Calculated properties

V_O + F near the interface of a-HfO$_{2}$ on a-Al$_{2}$O$_{3}$, within non-crystalline HfO$_{2}$, 1.9 Å from interface no. 1 / HISS (remark: one site in one model; the defect moves or rebonds away from this site; a lower structure may be missing; a nearby site is lower; a lower state of another sort isn't counted; not checked against measurements) / binding energy with respect to atomic F (positive = exothermic binding) at E$_{F}$ = E$_{V}$ of amorphous HfO$_{2}$ 0.99 eV / E$_{b}$(F) at E$_{F}$ = midgap of a-HfO$_{2}$ (vs. free F atom, E$_{b}$ > 0 means bound) 4.17 eV
CF$_{2}$CCHC(CF$_{2}$)OH on θ-CuAl$_{2}$(101), Al/Cu termination / detailed balance with unit sticking on r2SCAN+rVV10//rev-vdW-DF2 (remark: the same calculation in rev-vdW-DF2 missed its lab check on binding energies) / log10(k$_{d}$/s⁻¹) for desorption at 200 °C -9.1 / log10(k$_{d}$/s⁻¹) for desorption at 300 °C -4.1 / log10(k$_{d}$/s⁻¹) for desorption at 400 °C -0.7
substitutionally Te-doped InAlP$_{2}$ (P-4m2, 1.56% of P sites, 3.4×10²⁰ cm⁻³), ordered alloy, periodic array of neutral dopants, at the undoped r2SCAN lattice, site symmetry mm2 / r2SCAN (remark: not checked against measurements) / avg. NN bond length at the Te atom 2.751 angstrom / minimum nearest-neighbour distance of Te 2.676 angstrom / longest bond distance from Te to its first coordination shell 2.826 angstrom / off-site displacement of the tellurium atom 0.04 angstrom / average bond length of the replaced host atom before doping 2.463 angstrom
the aqueous cleavage of the Al-N bond of AlF2(H2O)-NHAl(OH)2(H2O) (a cluster model of AlN) by OH⁻, 3 further explicit waters, etchant at 1 mol/L, hydrolysis / ωB97M-V/SMD//B3LYP-D4 (remark: this method missed its lab check; includes the metal's uptake of water; the metal may hold too few waters; forms with a further bridge, which can be much lower, were left out) / electronic energy of the reactant complex relative to the isolated reactants -149.0 kJ mol⁻¹ / classical barrier height for Al–N bond rupture relative to separated reactants -95.6 kJ mol⁻¹ / electronic energy of the product complex relative to the isolated reactants -179.4 kJ mol⁻¹
AlN(0001) with 0.75 ML OH and 0.25 ML H$_{2}$O together capping every top Al atom, C atom (bonded to 3 H and N; one of 8 alike) of intact adsorbed Hf(NMe2)4, coverage 1.00 × 10¹⁴ cm⁻² / PBEsol ΔSCF on r2SCAN+rVV10 geometries (remark: its lab check passed, but had no case like this; the slab has an unscreened polarization field; the surface is metastable, as it has a lower form; the slab's own field lowers the top's lines by roughly 0.55 eV against the substrate's; at best metastable, as a reacted form is lower) / E$_{B}$(C 1s) (adsorbate-free surface E$_{vac}$ = 0, calibrated to one experimental line) 290.24 eV
Sn impurity at the Ru(0001)/Ti(0001) CSL interface, interfacial solute density of one atom per 1.01 nm², 16:13 surface cells in coincidence at 13.9°, titanium layer strained by 2.2% and 2.2% / PBEsol (remark: not checked against measurements; an idealized interface, with no sites tried inside the Ti) / segregation energy at the preferred site with respect to the substitutional position in bulk Ru (negative = exothermic) -0.69 eV
amorphous In-Ga-Zn oxide (In:Ga:Zn = 2:1:3), O atom (bonded to 1 In, 1 Ga and 2 Zn at 1.88 to 2.31 Å), defect-free, quenched sample 4 / r2SCAN with semicore states (remark: such values missed their lab check; a learned potential made the glass) / NQCC C_Q for ¹⁷O 1.78 MHz
ligand-exchange intermediate for SnCl$_{2}$(g) + SiF$_{4}$(g) → SnClF(g) + SiClF$_{3}$(g), spin multiplicity 1, containing both the breaking and the forming bonds / ωB97X-D3(BJ) / Si–Cl separation for the bond created by the reaction 2.20 angstrom / MBO(Si–Cl) for the bond formed during the reaction 0.81
the reaction N2H4* → 2 NH2* on Rh(111) precovered with 2.5 Me-amd per nm², 1.57 nm² cell, Me-amd: N,N'-dimethylacetamidinate / r2SCAN+rVV10//rev-vdW-DF2 (remark: not checked against measurements; the slab's lower magnetic state isn't used) / reaction energy for separately adsorbed reactants and products -1.44 eV
4H-SiC [P63mc], S on C's site next to vanadium (V, which isn't a vacancy) on Si's site, 4H polytype, charge +2, spin 1/2, on the quasi-cubic site of C and the quasi-cubic site of Si, about Cs symmetry, nucleus: C with 4 Si at 1.86 to 1.89 Å, 4.01 Å from the atom with the most spin, mean of 2 alike / r2SCAN on HSE06 geometries / Voronoi atomic spin population ρ 0.010 electrons
HCl-dosed α-quartz SiO$_{2}$(0001) (9.7 geminal silanols nm⁻², 5.6 HCl nm⁻²), one impact of a neutral 25 eV Ar atom, incident along the normal, on a line that passes 1.41 Å from Cl 2.6 Å above the top and 1.92 Å from H 2.7 Å above the top, slab at 0 K / PBEsol on r2SCAN geometries (remark: not checked against measurements; a longer run might end differently; one trajectory, not a mean; too near zero to tell its sign) / lasting change in total energy on going from the undisturbed target and free incident particle to the relaxed target plus any departed particles at rest 0.51 eV
aqueous conversion of [Hg(C2H3O2)2(H2O)2] (distorted seesaw, singlet, ligand bound by 2 carboxyl O) to [Hg(C2H3O2)2] (linear, singlet, ligand bound by 2 carboxyl O), balanced by liquid water; ligand, in any protonation state: acetate / ωB97M-V/SMD//B3LYP-D4 with no outer waters (remark: not checked against measurements) / ΔG⦵ at 25 °C -9.9 kJ mol⁻¹
Al-substituted wurtzite Zn$_{0.67}$Mg$_{0.33}$O (cation-site fraction 4.17%) with compensating cation vacancies (cation-site fraction 2.08%), σ = 0, Zn$_{29}$Mg$_{16}$Al$_{2}$O$_{48}$ SQS (one configuration), homogeneous P reversal, wurtzite → h-BN-like → inverted wurtzite / LDA (remark: the same calculation in r2SCAN+rVV10 missed its lab check; real films switch at far lower fields) / intrinsic switching field from the maximum slope of the energy path, forward 10.9 MV/cm / intrinsic coercive field for backward switching, from the steepest slope of the energy path 9.6 MV/cm
first transition state for Ge–O bond cleavage in GeH(SiH$_{3}$)$_{2}$-OH (SiGe cluster model) by HF in water, 3 further explicit waters, etchant at 1 mol/L, associative path; at this point: Ge-F forms and 4 H transfers / B3LYP-D4/C-PCM / Ge–O(leaving group) distance 1.957 angstrom / magnitude of the imaginary vibrational frequency 470 1/cm / Ge-F distance (forming bond) 2.260 angstrom / ∠(incoming group···central atom–leaving group) 170 degrees
aqueous conversion of [Hf(C3H6NO3)(OH)3(H2O)] (octahedral, singlet, ligand bound by 1 alcohol O and 1 carboxyl O, protonated at amine N) to [Hf(C3H6NO3)(OH)3(H2O)] (octahedral, singlet, ligand bound by 1 amine N and 1 carboxyl O, protonated at alcohol O), ligand, in any protonation state: L-serinate / ωB97M-V/SMD//B3LYP-D4 with 12 explicit outer waters and a learned potential's vibrations (remark: not checked against measurements; unsure by about 10 kJ/mol) / ΔG⦵ at 25 °C 8.0 kJ mol⁻¹
bare β-Si3N4(0001), C atom (bonded to 3 H and C; 4.3 Å above the adsorbate-free surface's top heavy atom; one of 2 alike) of intact adsorbed SiH3(NiPr2), coverage 0.67 per nm² / r2SCAN on r2SCAN+rVV10 geometries (remark: the surface is metastable, as it has a lower form; at best metastable, as a reacted form is lower) / ground-state QTAIM charge of C -0.02 e / QTAIM charge of C in the presence of the core hole, including the hole's charge -1.10 e / number of electrons gained by the adsorbate on core-hole formation from Bader analysis, which overestimates the charge transfer 0.15
hydroxylated α-Al$_{2}$O$_{3}$(0001) (15.3 bridging OH/nm²), band of the bend of OH bonded to two Al (the 3rd highest in wavenumber of 4 such; 2 modes per cell) at the reacting site before the step Ru(chd)(CO)3 → Ru(chd)(CO)2* + CO (chd = 1,3-cyclohexadiene), computational cell 1.4 nm² in area / rev-vdW-DF2 (remark: not checked against measurements; less sure, as it couples to atoms that were held) / out-of-plane IR intensity per cell 3.8 km/mol
amorphous Ta$_{2}$O$_{5}$ with 4.7 OH groups/nm², C atom (in C3H7AlO; bonded to 3 H and C; 0.7 Å above the adsorbate-free surface's top heavy atom) of the adsorbed product of the step O-H* + O-AlMe(OiPr)* → (O)2Al(OiPr)* + CH4 (earlier: AlMe2(OiPr) monomer binds at O-H and loses Me as CH4), coverage 0.79 × 10¹⁴ cm⁻² / PBEsol ΔSCF on r2SCAN+rVV10 geometries (remark: not checked against measurements; one small patch, and a learned potential made the glass; the surface is metastable, as it has a lower form; the product may have lower forms) / C 1s XPS chemical shift vs. C bonded to 3 H and one C in gaseous Me2Al(OiPr) -1.10 eV
cubic AlNi [Pm$\bar{3}$m, no. 221], Sc atom occupying a Ni lattice site / PBEsol on r2SCAN geometries (remark: not checked against measurements) / solution energy of Sc relative to bulk Sc and bulk Ni 2.14 eV
clean Ta(110) surface, C atom (bonded to 3 H and Si; one of 5 alike) of intact adsorbed SiMe3(NHSiMe3), coverage 0.81 × 10¹⁴ cm⁻² / PBEsol ΔSCF on r2SCAN+rVV10 geometries (remark: not checked against measurements; the hole is probably overscreened in this small cell; a charge-transfer final state, so the main line may lie higher) / core-level C 1s binding-energy shift (relative to C bonded to 3 H and Si in gaseous SiMe3(NHSiMe3), after adding the adsorbate-free surface's work function) 0.37 eV
H/Ge(100)-(2×1) with H-Ge-Ge-H dimers, etch step (*Ge)2(*GeH)GeI + HI(g) → (*Ge)2GeI2 + *GeH2 (HI breaking the Ge-Ge dimer bond), simulation box with 1.28 nm² in-plane area / RPBE//r2SCAN+rVV10 (remark: not checked against measurements) / binding energy of the reactant to the surface (negative if bound) 0.04 eV / reaction energy from separated reactants to product 0.62 eV
rutile TiO$_{2}$, Hg atom occupying a Ti lattice site, charge -1, spin 1/2, about Ci symmetry, nucleus: O with 3 Ti at 1.93 to 1.99 Å, 4.59 Å from the atom with the most spin, mean of 4 alike / PBEsol on HSE06 geometries (remark: this charge is never the stable one) / ¹⁷O A$_{iso}$ -1.49 MHz / ¹⁷O dipolar hyperfine coupling T (A∥ = a$_{iso}$ + 2T) -2.90 MHz / C$_{Q}$(¹⁷O) 1.01 MHz / Voronoi atomic spin population ρ 0.018 electrons
amorphous In-Ga oxide (In:Ga = 1:5), Ga atom (bonded to 4 O; 3.96 Å from the defect) at an O vacancy (charge +2; the missing O was bonded to 3 Ga; nearest metals Ga at 2.1 Å, Ga at 2.3 Å, Ga at 2.7 Å, Ga at 2.7 Å and Ga at 3.8 Å) / HSE06 on r2SCAN geometries (remark: such values missed their lab check; a learned potential made the glass) / ⁷¹Ga quadrupolar coupling constant C_Q 32.8 MHz
bare InP(110), F atom (bonded to P of the surface) of reacted ClF3 (split into Cl (on In and P), 2 × F (on In) and F (on P)), coverage 0.68 per nm² / HSE06 ΔSCF on r2SCAN+rVV10 geometries (remark: its lab check passed, but had no case like this; other products may be lower) / E$_{B}$(F 1s) (adsorbate-free surface E$_{vac}$ = 0, calibrated to one experimental line) 691.14 eV